Calculated properties

a-InGaZnO4 (cooling rate 3 K/ps), H atom (of a hydroxyl; nearest O at 0.974 and 2.20 Å; its O has In at 2.19 Å (which has 5 O), In at 2.19 Å (6 O), In at 2.30 Å (5 O)) at an O vacancy holding two H (charge +2; as one H on metal and a hydroxyl; the missing O was bonded to 2 In and 1 Zn; nearest metals In at 2.1 Å, Zn at 2.1 Å, In at 2.2 Å, Ga at 2.9 Å and Zn at 3.4 Å); DFT (r2SCAN) (remark: such values missed their lab check, which had only other elements; a learned potential made the glass); ²H quadrupole coupling constant C_Q 0.275 MHz; EFG asymmetry parameter η 0.05
amorphous multicomponent oxide with In, Ga and Zn cations in a mole ratio of 2:1:1, H atom (of a hydroxyl; nearest O at 1.060 and 1.36 Å; its O has Zn at 1.94 Å (which has 4 O), Zn at 2.10 Å (5 O), In at 2.21 Å (5 O)) at interstitial H (charge -1; as a hydroxyl; nearest metals Zn at 2.1 Å, Zn at 2.3 Å, Ga at 2.3 Å, In at 2.7 Å and In at 3.0 Å); DFT (r2SCAN) (remark: such values missed their lab check, which had only other elements; a learned potential made the glass; it may ionize in a larger cell; metals trap two of the electrons, and in HSE06 such forms are almost never as stable as charge +1); ²H quadrupole coupling constant C_Q 0.095 MHz; EFG asymmetry parameter η 0.16
amorphous multicomponent oxide with In, Ga and Zn cations in a mole ratio of 1:1:2, H atom (neighbours Ga at 1.68 Å (which has 3 O), Zn at 1.92 Å (3 O), In at 2.22 Å (5 O); nearest O at 2.70 and 2.71 Å) at an O vacancy holding one H (charge +1; as H on metal; the missing O was bonded to 1 In, 1 Ga and 2 Zn; nearest metals Zn at 1.9 Å, Ga at 1.9 Å, In at 2.2 Å, Zn at 2.4 Å and In at 3.4 Å); HSE06 on r2SCAN geometries (remark: such values missed their lab check, which had only other elements; a learned potential made the glass); ²H quadrupole coupling constant C_Q 0.052 MHz; EFG asymmetry parameter η 0.46
amorphous In-Ga-Zn oxide (In:Ga:Zn = 2:2:1), H atom (of a hydroxyl; nearest O at 0.977 and 1.81 Å; its O has In at 2.09 Å (which has 5 O), In at 2.28 Å (6 O)) at interstitial H (charge +1; as a hydroxyl; nearest metals In at 2.4 Å, In at 2.6 Å, Ga at 2.7 Å, In at 3.1 Å and In at 3.3 Å); HSE06 on r2SCAN geometries (remark: such values missed their lab check, which had only other elements; a learned potential made the glass; includes a lasting rearrangement of the glass); ²H quadrupole coupling constant C_Q 0.261 MHz; EFG asymmetry parameter η 0.05
amorphous In-Ga-Zn oxide (In:Ga:Zn = 5:1:3), H atom (of a hydroxyl; nearest O at 1.082 and 1.38 Å; its O has Ga at 1.95 Å (which has 4 O), Zn at 1.96 Å (4 O), In at 2.43 Å (5 O)) at interstitial H (charge -1; as a hydroxyl; nearest metals Zn at 2.4 Å, Ga at 2.5 Å, In at 2.6 Å, In at 2.7 Å and In at 2.8 Å); HSE06 on r2SCAN geometries (remark: such values missed their lab check, which had only other elements; a learned potential made the glass; metals trap two of the electrons, and in HSE06 such forms are almost never as stable as charge +1); ²H quadrupole coupling constant C_Q 0.064 MHz; EFG asymmetry parameter η 0.15
amorphous In-Ga-Zn oxide (In:Ga:Zn = 3:2:1), H atom (of a hydroxyl; nearest O at 1.019 and 1.58 Å; its O has Ga at 1.87 Å (which has 4 O), In at 2.07 Å (6 O)) at interstitial H (charge +1; as a hydroxyl; nearest metals Ga at 2.4 Å, In at 2.6 Å, In at 2.9 Å, In at 2.9 Å and In at 3.1 Å); HSE06 on r2SCAN geometries (remark: such values missed their lab check, which had only other elements; a learned potential made the glass; includes a lasting rearrangement of the glass); ²H quadrupole coupling constant C_Q 0.152 MHz; EFG asymmetry parameter η 0.12
non-crystalline In-Ga oxide of metal composition In:Ga = 3:1, H atom (of a hydroxyl; nearest O at 0.973 and 2.29 Å; its O has In at 2.21 Å (which has 6 O), In at 2.25 Å (6 O), In at 2.41 Å (7 O)) at interstitial H (charge +1; as a hydroxyl; nearest metals In at 2.7 Å, In at 2.8 Å, In at 2.8 Å, Ga at 3.0 Å and In at 3.2 Å); LAK on r2SCAN geometries (remark: such values missed their lab check, which had only other elements; a learned potential made the glass; includes a lasting rearrangement of the glass); ²H quadrupole coupling constant C_Q 0.279 MHz; EFG asymmetry parameter η 0.02
amorphous multicomponent oxide with In, Ga and Zn cations in a mole ratio of 3:1:1, H atom (neighbours In at 1.91 Å (which has 4 O), In at 1.92 Å (5 O); nearest O at 2.32 and 2.56 Å) at interstitial H (charge -1; as H on metal; nearest metals In at 1.9 Å, In at 1.9 Å, Ga at 2.7 Å, Zn at 3.0 Å and Zn at 3.0 Å); DFT (r2SCAN) (remark: such values missed their lab check, which had only other elements; a learned potential made the glass; usually not the lowest form at this charge; includes a lasting rearrangement of the glass); ²H quadrupole coupling constant C_Q 0.035 MHz; EFG asymmetry parameter η 0.81